Crystal & Symmetry & Functional & Bulk modulus [GPa] \\
\hline
FeCo8 & I4/mmm & r2SCAN+rVV10 & 210 \\
CdZr3N4 & I4/mmm & DFT (r2SCAN) & 233 \\
Sc5Ge2Te2 & Cmce & DFT (r2SCAN) & 71 \\
Y2ReC2 & Pnma & r2SCAN+rVV10 & 131 \\
o-MAX TiMo2AlC2 & - & DFT (PBEsol) & 234 \\
Cu5S4 & I-42m & r2SCAN+rVV10 & 94 \\
Cd2Sn2SbP3 & C2 & r2SCAN+rVV10 & 60 \\
Sc3MgRu2 & P4/mmm & DFT (r2SCAN) & 85 \\